{"compound": "Rh5TiZn2", "space_group": "I4/mmm", "method": "BEEF-vdW", "remark": "doubtful: it includes the strain energy of another functional's geometry", "formation energy [eV/atom]": -0.47}